Calculated properties

Compound, Space group, Method, Remark, Potential of zero charge (RPBE) [V], Double-layer capacitance (RPBE) [μF/cm²]
MnCo, P4/mmm, RPBE, on (001), -1.34, 19.3
Pd2Cd3, "P2/m, #10", RPBE, on (100), -0.91, 19.5